First-principles data

When a scandium self-interstitial (Sc$_{\mathrm{i}}$) in monoclinic sodium hexafluoroscandate is calculated with r2SCAN with HSE06 band edges, the (-/0) thermodynamic transition level above the valence band edge is 8.82 eV and the (-/0) thermodynamic transition level below the conduction band edge is 0.51 eV.